First-principles data

We ran TASK on orthorhombic ScGe2TaO6 (space group Amm2, no. 38) and found that its mh* (harmonic average over directions) is 0.901 m₀.
We ran GGA-PBEsol on orthorhombic HfPbGe2O8 (space group Pmmm, no. 47) and found that its mh* (harmonic average over directions) is 1.584 m₀, its isotropic shear modulus μ (Hill approximation) is 91.52 GPa, its VRH-averaged elastic modulus E is 238.3 GPa, its Poisson's ratio νH in the Hill approximation is 0.302 and its longitudinal sound velocity vl (polycrystalline) is 6.332 km/s.
We ran r²SCAN+D4 on monoclinic Sr5Se2S2Te (space group Cm, no. 8) and found that its mh* (harmonic average over directions) is 0.505 m₀.
When monoclinic AuGaSTe (space group Cc, no. 9) is calculated with GGA-PBEsol, the mh* (harmonic average over directions) is 0.508 m₀.
We ran r²SCAN+rVV10 on monoclinic Pb2TeBrCl (space group C2/m, no. 12) and found that its mh* (harmonic average over directions) is 0.897 m₀, its highest Gamma-point phonon wavenumber of the calculated cell is 162.2 cm-1 and its mixing enthalpy with respect to R-3m Pb2TeBr2 and R-3m Pb2TeCl2 is 1.760 meV per atom.
We ran r²SCAN on monoclinic Al3InPAsSb2 (space group Cm, no. 8) and found that its mh* (harmonic average over directions) is 0.204 m₀, its highest Gamma-point phonon wavenumber of the calculated cell is 388.1 cm-1 and its mixing enthalpy with respect to I-42m In4PAsSb2 and I-42m Al4PAsSb2 is 2.679 meV per atom.
When YLuCu2Te4 (space group P2/m) is calculated with optPBE-vdW, the mh* (harmonic average over directions) is 0.322 m₀.
We ran MGGAC on orthorhombic MgZn3STe2Se (space group Pmm2, no. 25) and found that its mh* (harmonic average over directions) is 0.432 m₀.
When orthorhombic PbSbO2I (space group Cmcm, no. 63) is calculated with vdW-DF3-opt1 (remark: doubtful), the mh* (harmonic average over directions) is 0.928 m₀.
When trigonal CaTlO6I (space group P312, no. 149) is calculated with GGA-PBEsol (remark: doubtful), the mh* (harmonic average over directions) is 4.700 m₀.
We ran r²SCAN+rVV10 on tetragonal AgCd2InS4 (space group I-42m, no. 121) and found that its mh* (harmonic average over directions) is 0.375 m₀.
We ran r²SCAN on tetragonal Rb5AuO2Te (space group P4/mmm, no. 123) (remark: doubtful) and found that its mh* (harmonic average over directions) is 2.196 m₀.
We ran GGA-PBEsol on tetragonal Cd3Mg2SeTe4 (space group I-4m2, no. 119) and found that its mh* (harmonic average over directions) is 0.253 m₀, its isotropic shear modulus μ (Hill approximation) is 13.60 GPa, its VRH-averaged elastic modulus E is 36.73 GPa, its elastic tensor component C11 is 64.42 GPa and its elastic tensor component C12 is 26.19 GPa.
We ran DFT-LDA on monoclinic Sr2CdPbS4 (space group P2/m, no. 10) and found that its mh* (harmonic average over directions) is 0.475 m₀.
When TaTe2H (space group R3m) is calculated with SCAN+rVV10 (remark: doubtful), the mh* (harmonic average over directions) is 0.399 m₀.
We ran DFT-LDA on hexagonal NaBC (space group P-6m2, no. 187) and found that its mh* (harmonic average over directions) is 0.362 m₀.